Computed values

Al-site P at the [1-10] symmetric tilt Σ3 (111) grain boundary in CsCl-type NiAl (1 solute atom per 0.57 nm²) was studied in RPBE (remark: not checked against measurements), where its impurity segregation energy at the most favourable site with respect to a substitutional lattice site in bulk NiAl (negative = exothermic) equals -0.54 eV.

Ni replacing Al at the coincidence heterointerface of NiAl(110) and the Si-terminated (111) face of 3C-SiC (10:14 surface-cell coincidence at 10.9° rotation, SiC strained by 1.4% and -0.6%, one antisite atom per 1.16 nm²) was studied in DFT-r2SCAN (remark: not checked against measurements; an idealized interface, with no sites tried inside the SiC), where its impurity segregation energy at the most favourable site with respect to a substitutional lattice site in bulk NiAl (negative = exothermic) equals -0.39 eV.

Within DFT-r2SCAN, substitutional Ti on Ni sites at the NiAl(110)/O-terminated α-quartz SiO2(0001) coincidence interface (solute coverage 1 atom per 1.74 nm², 15:8 coincidence cell, 30° rotation, SiO2 strained 2.9% and 0.8%) (remark: not checked against measurements; an idealized interface, with no sites tried inside the SiO2; the partner has distorted) is found to have an impurity segregation energy at the most favourable site with respect to a substitutional lattice site in bulk NiAl (negative = exothermic) of -2.99 eV.

Within DFT-r2SCAN, S on the Al site at the coincidence interface between NiAl(110) and Ta-terminated TaN(0001) in the WC structure (solute coverage 1 atom per 1.51 nm², 13:20 coincidence cell, 16.1° rotation, TaN strained 1.5% and -0.6%) (remark: not checked against measurements; an idealized interface, with no sites tried inside the TaN) is found to have an impurity segregation energy at the most favourable site with respect to a substitutional lattice site in bulk NiAl (negative = exothermic) of -2.09 eV.

Within DFT-r2SCAN, Si substituting for Al at the coincidence interface of NiAl(110) with bcc Ta(110) (solute coverage 1 atom per 0.70 nm², 2:3 coincidence cell, 0° rotation, Ta strained 0.1% and 0.1%) (remark: not checked against measurements; an idealized interface, with no sites tried inside the Ta) is found to have an impurity segregation energy at the most favourable site with respect to a substitutional lattice site in bulk NiAl (negative = exothermic) of -0.33 eV.